Computed values

| Compound | Symmetry | Method | Volume [Å³ per atom] |
|---|---|---|---|
| ScInS2 | P63/mmc | PBEsol | 21.4 |